amorphous HfO2 with 6.7×10¹⁴ OH/cm², tris(methylcyclopentadienyl)yttrium adsorbed on a full inhibitor layer of butanethiol (bound by BuSH + OH* → C4H9S* + H2O; 3.3 per nm²), less one molecule per cell,, A = 1.19 nm² per cell
functional: r2SCAN+rVV10
remark: one patch of a glass that a learned potential made
shortest distance from the molecule's Y to the surface's O: 2.46 Å
height of the precursor's Y above the undisturbed layer's top heavy atom: 0.4 Å
net Bader charge of the adsorbed molecule: -0.01 e